Calculated properties

* Gd5Si3–aluminum nitride (0001) interface: DFT-r2SCAN interfacial energy 1.53 J/m2
* Pd5In3 on CdZnTe2(001): DFT-r2SCAN interfacial energy 0.85 J/m2
* gold–beryllium telluride (001) interface: DFT-r2SCAN interfacial energy 0.78 J/m2
* ScNi2Ga–indium phosphide (110) interface: DFT-r2SCAN interfacial energy -0.51 J/m2
* CuZn–gallium nitride (0001) interface: DFT-r2SCAN interfacial energy 1.28 J/m2
* ditantalum silicide–6H-SiC(0001) interface: DFT-r2SCAN interfacial energy 2.13 J/m2
* Hf3Si2–zinc telluride (001) interface: DFT-r2SCAN interfacial energy 0.59 J/m2
* copper dialuminide–zinc oxide (0001) interface: DFT-r2SCAN interfacial energy -3.52 J/m2
* V2B3 on AlSb(110): DFT-r2SCAN interfacial energy 1.43 J/m2
* MgY–InGaAs2(110) interface: DFT-r2SCAN interfacial energy -1.91 J/m2
* TiCr2–aluminum antimonide (001) interface: DFT-r2SCAN interfacial energy 0.57 J/m2
* RhGa–cadmium sulfide (0001) interface: DFT-r2SCAN interfacial energy 0.88 J/m2
* tungsten mononitride–β-Ga2O3(001) interface: DFT-r2SCAN interfacial energy 0.45 J/m2
* VAu2–AlGaN2(000-1) interface: DFT-r2SCAN interfacial energy 1.58 J/m2
* CuZn–6H-SiC(000-1) interface: DFT-r2SCAN interfacial energy 2.31 J/m2
* NiSb on BeTe(110): DFT-r2SCAN interfacial energy 0.97 J/m2